Calculated properties

TaVMo6 (space group Cmmm) by r2SCAN → plasma frequency ωp 6.77 eV, r.m.s. Fermi speed 7.90 ×10⁵ m/s, product of resistivity and mean free path 9.00 ×10⁻¹⁶ Ω m², ħω_p,min 6.59 eV, highest plasma frequency ωp in any direction 6.96 eV, resistivity scaling figure of merit ρλ for the best axis 8.76 ×10⁻¹⁶ Ω m²
chalcopyrite copper thiogallate by r2SCAN → bulk/shear modulus ratio 2.18, longitudinal sound velocity 5.60 km s⁻¹, shear sound velocity 2.99 km s⁻¹, Debye velocity 3.34 km s⁻¹, θD 375 K, minimum lattice thermal conductivity κ_min 0.92 W/(m·K) [measured: Debye temperature 356 K (limit T to 0 K)]
CaCuScTe₃ (space group Cmcm) by r2SCAN+rVV10 → conduction-band effective mass along a 0.34 m_0, electron effective mass me* along the b direction 1.4 m_0, me*[001] 1.5 m_0
SrCuScTe₂S (space group Cmcm) by r2SCAN → m*_DOS (electrons) 0.55 m_0, conduction-band effective DOS at 300 K 1e+19 cm^-3, CB1–CB2 separation 0.34 eV, mh 0.45 m_0, hole density-of-states effective mass 0.60 m_0, effective density of states in the valence band at 300 K 1.2e+19 cm^-3
Cu₂Sn₃ (space group R3̄c) by r2SCAN → Cu 3d projected DOS at the Fermi level (states/eV per Cu atom) 0.093, Sn 5s projected DOS at the Fermi level (states/eV per Sn atom) 0.078, Sn 5p projected DOS at the Fermi level (states/eV per Sn atom) 0.45
Ag2FeGaO4 (space group P-3m1) by r2SCAN+U → average volume per atom 12.2 Å³/atom
CsRuV₂O₈ (space group C2/m) by HSE06 → calculated bandgap energy 2.22 eV
Mg₃₀NiAlO₃₂ (space group P4/mmm) by r2SCAN+U → E above hull 42 meV per atom, theoretical density 3.71 g/cm3
Mg₅Pt₆Zn (space group Immm) by r2SCAN → spectral reflectance R(λ) at 450 nm 58 %, spectral reflectance R(λ) at 550 nm 66 %, spectral reflectance R(λ) at 633 nm 68 %, spectral reflectance R(λ) at 650 nm 69 %
Cs2SeCl4 (space group I4/mmm) by r2SCAN+rVV10 → electric field gradient (EFG) Vzz at chlorine nuclei 18.1 ×10²¹ V/m², asymmetry parameter of the electric field gradient at Cl 0.04, Cl quadrupolar coupling constant CQ (absolute value) 35.7 MHz, highest pure quadrupole resonance frequency of chlorine 17.9 MHz
Gd₃In₅O₁₂ (space group Ia3̄d) by r2SCAN → net spin moment 1.05 μB per atom
Ca₂ZnSn (space group Fm3̄m) by r2SCAN → Ca 3d projected DOS at the Fermi level (states/eV per Ca atom) 0.21, Zn 3d projected DOS at the Fermi level (states/eV per Zn atom) 0.001, Sn 5s projected DOS at the Fermi level (states/eV per Sn atom) 0.004, Sn 5p projected DOS at the Fermi level (states/eV per Sn atom) 0.060
LuNi₇O₁₂ (space group Im3̄) by r2SCAN+U → saturation magnetisation μ_0M_s 0.44 T, DOS spin polarization at EF 100 %
NaLi₂Mn(CO₃)(PO₄) (space group P1̄) by r2SCAN+U → m*_DOS (electrons) 0.64 m_0, conduction-band effective DOS at 300 K 1.3e+19 cm^-3, E(next same-spin CB) − E(lowest CB) 0.56 eV, mh 17 m_0, hole density-of-states effective mass 11 m_0, effective density of states in the valence band at 300 K 9.4e+20 cm^-3
Li₃AuSe₂ (space group Ibam) by r2SCAN → closest Au–Se contact distance 2.44 Å, closest Li–Se contact distance 2.61 Å
Y₄Ni₃Ga₁₆ (space group P4/mmm) by r2SCAN → ε″ (interband, 3 eV) 19, ε″ (interband, 5 eV) 8.0
MnRh6Cu (space group P4/mmm) by r2SCAN → average volume per atom 13.5 Å³/atom
C₈H₁₈BBr₂NO₂ (space group P1̄) by r2SCAN+rVV10 → N quadrupolar coupling constant CQ (absolute value) 1.46 MHz, highest pure quadrupole resonance frequency of nitrogen 1.10 MHz
MgRuF₆ (space group R3̄) by r2SCAN → incompressibility 29 GPa
Na₆P₄O₁₀·4H₂O (space group P1̄) by r2SCAN → single-crystal elastic constant C11 73.1 GPa, single-crystal elastic constant C12 30.4 GPa, single-crystal elastic constant C13 21.7 GPa, single-crystal elastic constant C22 68.3 GPa, single-crystal elastic constant C23 25.8 GPa, single-crystal elastic constant C33 75.6 GPa
YFe₃Co₂ (space group P6/mmm) by r2SCAN → mean Bader atomic volume of yttrium 14.7 Å3, mean Bader atomic volume of iron 14.4 Å3, mean Bader atomic volume of cobalt 14.6 Å3
Sr4IrAu (space group P4/mmm) by r2SCAN → density of states at the Fermi energy 0.14 per eV per atom
Dy₂MgSi₂ (space group P4/mbm) by HSE06 (remark: 4f levels left out) → calculated bandgap energy 0.00 eV
Zn₃Ga (space group I4/mmm) by r2SCAN → plasma frequency ωp 11.32 eV, r.m.s. Fermi speed 16.4 ×10⁵ m/s, product of resistivity and mean free path 6.44 ×10⁻¹⁶ Ω m², ħω_p,min 11.07 eV, highest plasma frequency ωp in any direction 11.44 eV, resistivity scaling figure of merit ρλ for the best axis 6.25 ×10⁻¹⁶ Ω m²
Ba₃MnAmS₆ (space group R3̄c) by HSE06 → calculated bandgap energy 0.00 eV
YbF3 (space group Pnma) by r2SCAN → conduction-band effective mass along a 38 m_0
Ag₄GaAl₂ (space group P3m1) by r2SCAN → spectral reflectance R(λ) at 450 nm 75 %, spectral reflectance R(λ) at 550 nm 73 %, spectral reflectance R(λ) at 633 nm 73 %, spectral reflectance R(λ) at 650 nm 73 %
Y₂Fe₂Si₂C (space group C2/m) by r2SCAN → average net Bader charge per Y atom 1.73 e, average net Bader charge per Fe atom -0.15 e, average net Bader charge per Si atom -0.82 e, average net Bader charge per C atom -1.52 e
Y₂IrGa (space group P4/mmm) by r2SCAN → closest Y–Ga contact distance 3.02 Å, closest Y–Ir contact distance 3.02 Å
Na₃Pb₂NbS₆ (space group C2/m) by r2SCAN → number of electrons in occupied 6s states per Pb atom 1.9, Pb 6s-band center vs. VBM (occupied states) -7.04 eV, number of electrons in occupied 6p states per Pb atom 1.6, number of electrons in occupied 4d states per Nb atom 3.7, number of electrons in occupied 3p states per S atom 4.8, S 3p-band center vs. VBM (occupied states) -2.66 eV
Ta5Ga2Sn (space group I4/mcm) by r2SCAN → electric field gradient (EFG) Vzz at gallium nuclei 4.45 ×10²¹ V/m², asymmetry parameter of the electric field gradient at Ga 0.59, Ga quadrupolar coupling constant CQ (absolute value) 18.4 MHz, highest pure quadrupole resonance frequency of gallium 9.72 MHz, electric field gradient (EFG) Vzz at tin nuclei 5.58 ×10²¹ V/m², asymmetry parameter of the electric field gradient at Sn 0.00
RbBaAsSe₄ (space group P2₁/m) by HSE06 → calculated bandgap energy 1.79 eV